Calculated properties

crystal; symmetry; functional; remark; ΔHf [eV per atom]
MgY2S3; No. 139; MACE-MPA-0 (machine-learned potential); -; -1.76
Ca2NbN3; No. 36; r²SCAN+D3(BJ)-ATM; doubtful: it includes the strain energy of another functional's geometry; -1.45
TiMoS4; No. 187; r²SCAN+D3(BJ); -; -1.22
In2AlNAs2; No. 119; MACE-MPA-0 (machine-learned potential); -; -0.12
Sr3CaGe2S8; C2; HSE06; -; -1.50
Ge2Si5C; No. 8; PET-OMat-S (machine-learned potential); -; 0.27
RhNiP; P4/nmm; r²SCAN+rVV10; -; -0.72
Sc4Ir2Rh; No. 166; optB88-vdW; doubtful: it includes the strain energy of another functional's geometry; -1.02